Calculated properties

[ωB97M-V/SMD//B3LYP-D4 with no outer waters] aqueous [Fe(C6H4O2)2(H2O)2]⁻, distorted octahedral, sextet, ligand bound by 4 phenolic O; ligand, in any protonation state: catecholate: Fe IAO atomic charge = 1.82 e, mean intrinsic atomic orbital charge per catecholate ligand = -1.49 e, mean IAO fragment charge per aquo ligand = 0.08 e, max q_IAO(H) = 0.432 e, Fe spin population = 4.24
[ωB97M-V/SMD//B3LYP-D4 with no outer waters] Fe(C2H3O3)(H2O)4²⁺ (aq), octahedral, sextet, ligand bound by 1 alcohol O and 1 carboxyl O, protonated at carboxyl O; ligand, in any protonation state: glycolate: Fe IAO atomic charge = 1.89 e, intrinsic atomic orbital charge on the glycolate ligand = -0.40 e, mean IAO fragment charge per aquo ligand = 0.13 e, max q_IAO(H) = 0.451 e, Fe spin population = 4.28
[ωB97M-V/SMD//B3LYP-D4 with no outer waters] [Fe(NO3)2(H2O)4]⁺ cation in water, octahedral, sextet, ligand bound by 2 O; ligand, in any protonation state: nitrate: Fe IAO atomic charge = 1.97 e, average NO3 ligand charge (IAO) = -0.73 e, mean IAO fragment charge per aquo ligand = 0.12 e, max q_IAO(H) = 0.454 e, Fe spin population = 4.37
[ωB97M-V/SMD//B3LYP-D4 with no outer waters] aqueous [Fe(C6H5O7)(OH)(H2O)2]⁻, octahedral, sextet, ligand bound by 1 alcohol O and 2 carboxyl O, protonated at carboxyl O; ligand, in any protonation state: citrate: Fe IAO atomic charge = 1.87 e, intrinsic atomic orbital charge on the citrate ligand = -2.39 e, partial charge on the hydroxide ligand from intrinsic atomic orbital analysis = -0.66 e, mean IAO fragment charge per aquo ligand = 0.09 e, max q_IAO(H) = 0.435 e, Fe spin population = 4.28